First-principles data

| Crystal | System | Theory | Remark | Result |
|---|---|---|---|---|
| F at an interstitial site of the Σ5 (210)[001] symmetrical tilt boundary in CsCl-structured NiAl | one solute atom per 0.73 nm² | PBEsol | not checked against measurements | segregation energy from an interstitial site in bulk NiAl (negative if bound) (most stable site) -2.04 eV |
| interstitial N at the coincidence interface of NiAl(110) with Si-terminated 3C-SiC(111) | most stable interstitial site, one solute atom per 1.16 nm², matched at 10:14 surface cells, rotated by 10.9°, SiC strained by 1.4% and -0.6% | r2SCAN | not checked against measurements; an idealized interface, with no sites tried inside the SiC | segregation energy from an interstitial site in bulk NiAl (negative if bound) -2.93 eV |